DFT results

## BRe₃ in Cmcm, -1.5% (001) biaxial strain
GGA-PBEsol results
density of states within about 0.2 eV of the Fermi level: 0.556 states/eV per atom
energy relative to the unstrained cell: 10.49 meV/atom
mean in-plane stress, positive in tension: -9.297 GPa

## ordered Hf₀.₇₅Zr₀.₂₅N in C2/m, uniaxial [010] strain of -3%
r²SCAN results
density of states within about 0.2 eV of the Fermi level: 0.280 states/eV per atom
energy relative to the unstrained cell: 12.90 meV/atom
uniaxial stress, positive in tension: -11.80 GPa

## C₅TaZr₄ in I4/mmm
GGA-PBEsol results
lattice constant a: 3.267 Å
lattice constant c: 23.07 Å
density: 8.169 g/cm³
mean distance to the nearest neighbour: 2.272 Å

## LaPt₂Zn in P4/mmm
GGA-PBEsol results
density of states within about 0.2 eV of the Fermi level: 0.419 states/eV per atom
mean Fermi velocity: 6.192 10⁵ m/s

## ordered W₀.₅Mo₀.₅Se₂, two-dimensional structure, εyy = +2.25%, other strain components zero, y in-plane and ⊥ shortest lattice vector
HSEsol results
ionization energy: 5.76 eV

## ordered TiGe₀.₂₅Si₁.₇₅ in C2
LAK results
remark: doubtful: the average over energy may be far from the value at the Fermi level itself, and can even change the other way
density of states within about 0.4 eV of the Fermi level: 0.325 states/eV per atom

## CdSnO3 in R32, at 5 GPa
GGA-PBEsol results
mean electron effective mass: 0.17 m_e

## BaHgS₂ in R3̄m
GGA-PBEsol results
remark: doubtful
calculated band gap: 2.29 eV